## PdNiGe in P3m1, #156, +1.6% biaxial strain in the (0001) plane
MACE-MPA-0 (machine-learned potential) results
volume: 14.3 Å³/atom

## K3Cl2Br in I4/mmm, #139
DFT (PBEsol) results
remark: without LO-TO splitting
highest phonon wavenumber at q = 0 (without LO–TO splitting): 144 1/cm

## TiHfS4 in P3m1
PBE+D3(BJ) results
density ρ: 4.851 g/cm³
average nearest-neighbour interatomic distance: 2.477 Å
unit-cell edge length a: 3.495 Å
cell length c: 11.47 Å
mean bond length between the Hf site and its 6 nearest neighbours: 2.514 Å

## LaBiTi2O6 in P4/mmm
SevenNet-l3i5 (machine-learned potential) results
incompressibility: 158 GPa